Calculated properties

cubic HfO2 (space group Fm-3m)
functional: LDA
calculated lowest direct band-gap energy E$_{dir}$: 3.706 eV
measured: HfO2 (phase not stated): smallest direct gap = 5.9 eV